DFT results

| Formula | Symmetry | System | Theory | Lattice thermal conductivity [W/(m K)] | Isotopically pure lattice thermal conductivity [W/(m K)] | Lattice thermal conductivity in 100 nm grains [W/(m K)] | Lattice thermal diffusivity [mm²/s] | Isochoric heat capacity [MJ/(m³ K)] | Heat capacity weighted anharmonic linewidth percent of frequency |
|---|---|---|---|---|---|---|---|---|---|
| silver platinum rhodium oxide AgPtRhO4 | Imma, no. 74 | T/K = 600 | r2SCAN meta-GGA | 3.3 | 3.3 | 2.8 | 1.1 | 3.05 | 2.6 |
| cadmium oxide (CdO) | P3m1, no. 156 | T/K = 300 | r2SCAN meta-GGA | 9.1 | 9.4 | 6.6 | 4.2 | 2.17 | 1.2 |